Calculations on trigonal Al₃N₂P [P3m1] with r²SCAN+D3(BJ) yield a density of states within about 0.4 eV of the Fermi level of 0.043 states/eV per atom.
Calculations on orthorhombic HInO₂ [Pmn2₁] with DFT (r2SCAN) yield a lowest optical phonon at the zone centre (negative if imaginary) of 105.7 cm⁻¹, a mean electronic relative permittivity of 3.849 and a long-wavelength refractive index (mean over directions) of 1.962.
With DFT (PBEsol), we obtain for CoSi [Fm-3m] a volume of 12.3 Å³/atom.
With DFT-LDA, we obtain for monoclinic GeSSe [P2₁/m] a lowest optical phonon at the zone centre (negative if imaginary) of 85.36 cm⁻¹.